Task: estimate the PBE+D3(BJ) result for monoclinic CdPTe₃ [C2/m] (under biaxial strain of -4.5% in the (001) plane).
Answer: unit-cell parameter a 6.669 Å, unit-cell parameter b 11.56 Å, c lattice constant 7.556 Å, mass per unit volume 6.250 g/cm³, mean nearest-neighbour distance 2.515 Å and minimum first-shell distance around Cd 2.953 Å